Calculated properties

compound & symmetry & case & method & formation energy [eV/atom] \\
\hline
Mg15CdC8 & F-43m & - & r²SCANh & 0.2 \\
Pd$_8$IrSe$_{15}$ & #1 & - & r²SCAN+rVV10 & -0.2 \\
LiCaSb & #216 & - & r²SCAN+rVV10 & -0.9 \\
Zr$_3$N$_4$ & #63 & - & r2SCAN meta-GGA & -1.8 \\
Nb6RuPd & Pm-3 & - & DFT (PBEsol) & -0.2 \\
Bi$_2$SeS$_2$ & #62 & - & r2SCAN meta-GGA & -0.4 \\
Ca$_2$CuZn$_2$P$_3$ & #194 & - & r²SCANh & -0.9 \\
AgBi15V16O64 & I-4m2 & no spin & r2SCAN meta-GGA & -2.1 \\
Ba$_{16}$SbP$_7$O$_{24}$N$_8$ & #8 & - & r²SCANh & -2.5 \\
LuPdGa$_2$ & #63 & - & r²SCAN+rVV10 & -0.8 \\
Ni$_2$Cu & #164 & - & r2SCAN meta-GGA & 0.0 \\
AgHg$_2$AlTe$_4$ & #121 & - & r2SCAN meta-GGA & -0.3 \\